Calculated properties

At the r²SCAN with HSE06's shift level, glassy SiZrBOxNy (Si:Zr:B = 69:24:7, O:N = 50:50) (remark: a learned potential made the glass) shows a calculated E_g (Tauc) of 3.88 eV and a refractive index at 633 nm of 1.976.

According to r²SCAN, amorphous Co80B12Al8 (remark: a learned potential made the glass) has a ρ of 8.043 g cm⁻³, an average CN of 12.3, an average nearest-neighbor bond length of 2.454 Å and a formation energy relative to the pure elements of 0.0146 eV atom⁻¹.

According to r²SCAN with HSE06's shift, glassy Zn0.68W0.2Hf0.12O1.52 (remark: a learned potential made the glass) has a calculated E_g (Tauc) of 3.90 eV and a refractive index at 633 nm of 2.027.

At the r²SCAN level, amorphous Co88Zr12 (remark: a learned potential made the glass) shows a ρ of 8.534 g cm⁻³, an average nearest-neighbor bond length of 2.592 Å and a formation energy relative to the pure elements of 0.00803 eV atom⁻¹.

At the r²SCAN with HSE06's shift level, glassy Ge28Se24Te48 (remark: a learned potential made the glass; this method failed a lab check: Tauc gap, between like materials) shows a calculated E_g (Tauc) of 0.887 eV.

According to r²SCAN with HSE06's shift, glassy SiAlOxNy (Si:Al = 76:24, O:N = 95:5) (remark: a learned potential made the glass) has a calculated E_g (Tauc) of 6.55 eV and a refractive index at 633 nm of 1.524.

According to r²SCAN, amorphous Ta50Pb25Ti25 oxide (remark: a learned potential made the glass) has a static dielectric constant ε_0 of 20.9.

At the r²SCAN with HSE06's shift level, amorphous La50Nb37Ba13 oxide (remark: a learned potential made the glass) shows a calculated E_g (Tauc) of 4.72 eV and a refractive index at 633 nm of 2.054.

According to r²SCAN+rVV10, glassy Ga9Ge36Se55 (remark: a learned potential made the glass) has a ρ of 4.690 g cm⁻³, an elastic modulus of 27.3 GPa, an average CN of 2.99, an average nearest-neighbor bond length of 2.478 Å and a formation energy relative to the pure elements of -0.249 eV atom⁻¹.

According to r²SCAN+rVV10, glassy ZrLaHfOxNy (Zr:La:Hf = 50:27:23, O:N = 90:10) (remark: a learned potential made the glass) has a ρ of 6.577 g cm⁻³, an elastic modulus of 111 GPa, a ⟨CN_cation⟩ of 6.40, an average nearest-neighbor bond length of 2.240 Å and a formation energy relative to the pure elements of -3.50 eV atom⁻¹.

At the r²SCAN with HSE06's shift level, glassy C35H50O7Si8 (1.895 g/cm3) (remark: a learned potential made the glass; this method failed a lab check: refractive index) shows a refractive index at 633 nm of 1.821.

According to r²SCAN, melt-quenched amorphous Al10Cu25Y10Zr55 (remark: a learned potential made the glass) has a ρ of 6.312 g cm⁻³, an average CN of 12.1, an average nearest-neighbor bond length of 3.066 Å and a formation energy relative to the pure elements of -0.0672 eV atom⁻¹.

At the r²SCAN with HSE06's shift level, amorphous Sb26Ge20Se54 (remark: a learned potential made the glass; this method failed a lab check: Tauc gap, between like materials) shows a calculated E_g (Tauc) of 1.07 eV.

According to r²SCAN+rVV10, glassy Sn0.72In0.28O1.86 (remark: a learned potential made the glass) has a ρ of 6.695 g cm⁻³, an elastic modulus of 121 GPa, a ⟨CN_cation⟩ of 5.90, an average nearest-neighbor bond length of 2.098 Å and a formation energy relative to the pure elements of -1.75 eV atom⁻¹.

At the r²SCAN level, glassy SiBOxNy (Si:B = 95:5, O:N = 40:60) (remark: a learned potential made the glass) shows a static dielectric constant ε_0 of 6.67.

According to r²SCAN+rVV10, glassy SiAlOxNy (Si:Al = 72:28, O:N = 35:65) (remark: a learned potential made the glass) has a ρ of 2.877 g cm⁻³, an elastic modulus of 184 GPa, a ⟨CN_cation⟩ of 4.06, an average nearest-neighbor bond length of 1.751 Å and a formation energy relative to the pure elements of -1.73 eV atom⁻¹.